DFT results

formula; system; method; remark; binding energy to the surface (negative if bound) [eV]
SiH2(NHtBu)2 adsorbed on hydroxylated monoclinic HfO2(-111), with 2.3 terminal OH and 2.3 bridging OH per nm²; 0.76 intact molecules per nm²; rev-vdW-DF2//r2SCAN+rVV10; not checked against measurements; -1.24
AlEt3 adsorbed on α-cristobalite SiO2(101) with 2.4 OSiMe3 and 2.4 OH per nm²; 0.61 intact molecules per nm²; rev-vdW-DF2//r2SCAN+rVV10; "not checked against measurements; distant slab atoms move, so it may depend on the cell's size; one of several forms of this termination; counts from the monomer, though the vapour can be largely dimers"; -0.82